PET-OMAD-S (machine-learned potential) predicts that a neutral gallium-on-lanthanum antisite (Ga_La) in La2GaSb4 (space group No. 115) (28-atom host supercell, chemical potentials taken from the elemental phases) (remark: doubtful: it relaxed to a cell whose proportions differ from the given one's by over 8%) has a defect formation energy of 3.0 eV.
r²SCAN+D3(BJ) gives a neutral indium-on-yttrium antisite (In_Y) in YScInN3 (space group No. 10) (24-atom host supercell, chemical potentials taken from the elemental phases) a defect formation energy of 4.0 eV.
GGA-PBEsol gives a neutral barium-on-sodium antisite (Ba_Na) (8-fold site) in Na16Ba6N (space group No. 229) (46-atom host supercell, chemical potentials taken from the elemental phases) a defect formation energy of 0.3 eV.
PET-OMAD-S (machine-learned potential) gives a neutral Hf vacancy (site 3 of 3) in Hf3Zr4TiN8 (space group Cm) (48-atom cell, from the pure elements) a defect formation energy of 2.9 eV.
r²SCAN gives a neutral vacancy on the cesium sublattice (V_Cs) in Cs2SnZn2Te4 (space group No. 2) (27-atom host supercell, chemical potentials taken from the elemental phases) (remark: doubtful: it includes the strain energy of another functional's geometry) a defect formation energy of 2.3 eV.
r²SCAN predicts that a neutral vacancy on the antimony sublattice (V_Sb) (5-fold site) in Sr2Ir4InSb3 (space group No. 115) (40-atom host supercell, chemical potentials taken from the elemental phases) has a defect formation energy of 3.5 eV.
r²SCAN predicts that a neutral vacancy on the scandium sublattice (V_Sc) (site 1 of 3) in Sc5Au4In (space group No. 123) (40-atom host supercell, chemical potentials taken from the elemental phases) has a defect formation energy of 2.3 eV.
LDA gives the neutral tellurium self-interstitial (Te_i) in Pb2SeTe (space group No. 25) (32-atom host supercell, chemical potentials taken from the elemental phases) a defect formation energy of 1.8 eV.
r²SCAN predicts that a neutral vacancy on the oxygen sublattice (V_O) (next to 1 Al and 1 Hf) in Sr3HfAl2O9 (space group No. 164) (45-atom host supercell, chemical potentials taken from the elemental phases) (remark: doubtful) has a defect formation energy of 0.1 eV.
r²SCAN+D3(BJ) gives the neutral niobium self-interstitial (Nb_i) in TaNb2MoS8 (space group No. 25) (24-atom host supercell, chemical potentials taken from the elemental phases) a defect formation energy of -2.6 eV.
GGA-PBEsol gives a neutral vacancy on the gallium sublattice (V_Ga) (site 5 of 5) in Y2PdGa7 (space group No. 115) (30-atom host supercell, chemical potentials taken from the elemental phases) (remark: doubtful: a label or description may not fit the structure that was computed) a defect formation energy of -0.1 eV.
HSE gives the neutral iridium self-interstitial (Ir_i) in Sr2ScIr4Ge3 (space group No. 115) (30-atom host supercell, chemical potentials taken from the elemental phases) (remark: doubtful: it includes the strain energy of another functional's geometry) a defect formation energy of 1.4 eV.
MACE-MPA-0 (machine-learned potential) gives a neutral tantalum-on-niobium antisite (Ta_Nb) in Ti2Ta5Nb (space group No. 139) (32-atom host supercell, chemical potentials taken from the elemental phases) a defect formation energy of 0.0 eV.
GGA-PBEsol gives a neutral vacancy on the tantalum sublattice (v_Ta) (site 2 of 2) in VTaNbC3 (space group No. 156) (48-atom host supercell, chemical potentials taken from the elemental phases) a defect formation energy of 4.5 eV.
r²SCAN+D3(BJ)-ATM+SOC predicts that neutral interstitial hydrogen (H_i) in BaPtBi (space group No. 187) (24-atom host supercell, chemical potentials taken from the elemental phases) (remark: doubtful: it includes the strain energy of another functional's geometry) has a defect formation energy of -0.1 eV.
r²SCAN gives neutral interstitial oxygen (O_i) in Cs4SrSn3Se9 (space group No. 146) (34-atom host supercell, chemical potentials taken from the elemental phases) a defect formation energy of -0.5 eV.
r²SCAN gives a neutral vacancy on the gallium sublattice (V_Ga) (4-fold site) in La2Pd4Ga3Al (space group No. 115) (30-atom host supercell, chemical potentials taken from the elemental phases) a defect formation energy of 1.9 eV.
GGA-PBEsol predicts that a neutral vacancy on the vanadium sublattice (v_V) in AgVF6 (space group No. 132) (32-atom host supercell, chemical potentials taken from the elemental phases) has a defect formation energy of 15.6 eV.
r²SCAN-L predicts that a neutral tantalum-on-palladium antisite (Ta_Pd) in Ta2PdSe6 (space group No. 12) (45-atom host supercell, chemical potentials taken from the elemental phases) (remark: doubtful: it includes the strain energy of another functional's geometry) has a defect formation energy of 0.7 eV.
r²SCAN-L gives neutral interstitial oxygen (O_i) in Zn4S3Te (space group No. 115) (32-atom host supercell, chemical potentials taken from the elemental phases) (remark: doubtful: it includes the strain energy of another functional's geometry) a defect formation energy of -0.4 eV.
LDA predicts that a neutral vacancy on the indium sublattice (V_In) (next to 1 Hg and 5 Te) in In4HgTe3 (space group No. 13) (32-atom host supercell, chemical potentials taken from the elemental phases) (remark: doubtful: it includes the strain energy of another functional's geometry) has a defect formation energy of 0.9 eV.
LAK predicts that a neutral W vacancy in NbWGeSi3 (space group P4mm) (24-atom cell, from the pure elements) (remark: doubtful: it includes the strain energy of another functional's geometry) has a defect formation energy of 3.9 eV.
HSE predicts that a neutral vacancy on the cadmium sublattice (V_Cd) in Cd4OF6 (space group No. 137) (44-atom host supercell, chemical potentials taken from the elemental phases) (remark: doubtful: it includes the strain energy of another functional's geometry) has a defect formation energy of 6.9 eV.
PET-OMat-S (machine-learned potential) predicts that a neutral platinum-on-scandium antisite (Pt_Sc) (site 2 of 2) in Sc3HfPt12 (space group No. 123) (32-atom host supercell, chemical potentials taken from the elemental phases) has a defect formation energy of 4.4 eV.